We ran r2SCAN on a substitutional iron impurity at the hafnium site (FeHf) in hafnium zirconate [Pc, #7] (an ordered alloy, in its lowest form at each charge) (remark: not checked against measurements) and found that its transition level ε(-1/-2) measured from the VBM is 2.94 eV, its linear pressure coefficient of ε(-1/-2) − E_VBM is 26 meV/GPa and its rate of change with pressure of E_C − E_T for the (-1/-2) level is -13 meV/GPa.
We ran r2SCAN with HSE06 band edges on interstitial manganese (Mnᵢ) in α-aluminum(III) oxide [R-3c, #167] (remark: a lower state may be missing; less sure for a partly filled d or f shell; an unsure finite-size correction; the host's gap may be too narrow) and found that its transition level ε(+4/+3) measured from the VBM is 1.27 eV, its transition level ε(+4/+3) measured down from the CBM is 6.84 eV, its transition level ε(+3/+2) measured from the VBM is 3.14 eV and its transition level ε(+3/+2) measured down from the CBM is 4.97 eV.
We ran r2SCAN on a carbon–vacancy defect pair (CN–VN) in β-trisilicon tetranitride (in its lowest form at each charge) (remark: not checked against measurements) and found that its transition level ε(0/-1) measured from the VBM is 2.85 eV, its linear pressure coefficient of ε(0/-1) − E_VBM is 1 meV/GPa and its rate of change with pressure of E_C − E_T for the (0/-1) level is 13 meV/GPa.
We ran r2SCAN on a carbon–magnesium defect pair (CO–MgHf) in baddeleyite-type hafnium(IV) oxide (in its lowest form at each charge) (remark: not checked against measurements) and found that its transition level ε(+2/+1) measured from the VBM is 2.60 eV, its linear pressure coefficient of ε(+2/+1) − E_VBM is -10 meV/GPa and its rate of change with pressure of E_C − E_T for the (+2/+1) level is 15 meV/GPa.
When a substitutional cadmium impurity at the indium site (CdIn) in InAl₇N₈ [Cm, #8] (an ordered alloy) is calculated with DD-RSH-CAM (remark: a lower state may be missing; this method missed its lab check), the transition level ε(+2/+1) measured from the VBM is 0.36 eV, the transition level ε(+2/+1) measured down from the CBM is 4.86 eV, the transition level ε(+1/0) measured from the VBM is 0.98 eV, the transition level ε(+1/0) measured down from the CBM is 4.25 eV, the transition level ε(0/-1) measured from the VBM is 1.55 eV and the transition level ε(0/-1) measured down from the CBM is 3.67 eV.
We ran HSE06 on r2SCAN geometries on an extra Rh atom in fluorosilicate glass (SiOF) with 7% F (mean over cells' lowest sites) (remark: not checked against measurements; the glass is a bond-switching model; inside a band) and found that its transition level ε(+3/+2) measured from the VBM is -1.10 eV.
We ran DD-r2SCAN on interstitial gold (Auᵢ) in 4H-carborundum (in its lowest form at each charge) (remark: not checked against measurements) and found that its transition level ε(+1/-1) measured from the VBM is 2.40 eV, its linear pressure coefficient of ε(+1/-1) − E_VBM is 11 meV/GPa and its rate of change with pressure of E_C − E_T for the (+1/-1) level is -8 meV/GPa.
We ran DD-RSH-CAM on a substitutional molybdenum impurity at the gallium site (MoGa) in CuAu-ordered GaAlAs₂ (an ordered alloy) (remark: less sure for a partly filled d or f shell) and found that its transition level ε(+1/0) measured from the VBM is 1.00 eV, its transition level ε(+1/0) measured down from the CBM is 1.04 eV, its transition level ε(0/-1) measured from the VBM is 1.54 eV and its transition level ε(0/-1) measured down from the CBM is 0.49 eV.
When Ge on S's site in zinc-blende CdS [F-43m] is calculated with DD-RSH-CAM, the transition level ε(+4/+2) measured from the VBM is 1.21 eV, the transition level ε(+4/+2) measured down from the CBM is 1.47 eV, the transition level ε(+2/0) measured from the VBM is 1.44 eV, the transition level ε(+2/0) measured down from the CBM is 1.24 eV, the transition level ε(0/-1) measured from the VBM is 2.14 eV and the transition level ε(0/-1) measured down from the CBM is 0.54 eV.
We ran r2SCAN+rVV10 with HSE06 band edges on a substitutional lithium impurity at the tungsten site (LiW) in 2H-tungsten(IV) selenide (remark: a lower state may be missing) and found that its transition level ε(0/-1) measured from the VBM is 0.51 eV, its transition level ε(0/-1) measured down from the CBM is 0.99 eV, its transition level ε(-1/-2) measured from the VBM is 0.97 eV and its transition level ε(-1/-2) measured down from the CBM is 0.53 eV.
When a gallium–zinc defect pair (GaZn–ZnGa) in indium gallium zinc oxide [P2/m, #10] (with its cations ordered, in its lowest form at each charge) is calculated with HSEsol (remark: its two charges lie on unlike sites or axes; not checked against measurements), the transition level ε(+1/0) measured from the VBM is 0.14 eV, the linear pressure coefficient of ε(+1/0) − E_VBM is -11 meV/GPa and the rate of change with pressure of E_C − E_T for the (+1/0) level is 34 meV/GPa.
When a single interstitial Rh atom in a-HfSiO₄ (mean over cells' lowest sites) is calculated with DD-PBE0 on r2SCAN geometries (remark: not checked against measurements; a learned potential made the glass), the transition level ε(+3/+2) measured from the VBM is 2.11 eV, the transition level ε(+2/+1) measured from the VBM is 3.44 eV, the transition level ε(+1/0) measured from the VBM is 4.69 eV and the transition level ε(0/-1) measured from the VBM is 4.97 eV.
When a vacancy of Ga in free-standing monolayer GaS is calculated with r2SCAN+rVV10+SOC (remark: such values missed their lab check), the transition level ε(+1/-1) measured from the VBM is 0.62 eV, the transition level ε(+1/-1) measured down from the CBM is 2.18 eV and the (+1/-1) charge transition level relative to the vacuum level is -5.87 eV.
We ran dielectric-dependent range-separated hybrid r2SCAN on an adatom of Ti on free-standing monolayer arsenene (buckled honeycomb) (remark: depends on the cell's size; such values missed their lab check) and found that its transition level ε(+1/0) measured from the VBM is 0.81 eV, its transition level ε(+1/0) measured down from the CBM is 2.28 eV and its (+1/0) charge transition level relative to the vacuum level is -5.49 eV.
We ran r2SCAN+rVV10+SOC on interstitial S inside the layer of free-standing Janus 2H-WSSe monolayer (remark: the same atoms are lower as another defect; such values missed their lab check) and found that its transition level ε(+2/+1) measured from the VBM is -0.83 eV, its transition level ε(+2/+1) measured down from the CBM is 2.40 eV, its (+2/+1) charge transition level relative to the vacuum level is -6.25 eV, its transition level ε(+1/0) measured from the VBM is 0.03 eV, its transition level ε(+1/0) measured down from the CBM is 1.55 eV and its (+1/0) charge transition level relative to the vacuum level is -5.40 eV.
We ran DD-r2SCAN on a gold–hydrogen defect pair (Au_Si–Hᵢ) in diamond cubic elemental silicon [Fd-3m, #227] (net spin 1 μB at charge +1 and 2 μB at charge 0) (remark: the spin is unsure) and found that its transition level ε(+1/0) measured from the VBM is 0.20 eV and its transition level ε(+1/0) measured down from the CBM is 0.95 eV.